| Crystal | Symmetry | Functional | Calculated band gap [eV] |
|---|---|---|---|
| InGa2Al2P5 | Imm2 | DFT (PBEsol) | 1.32 |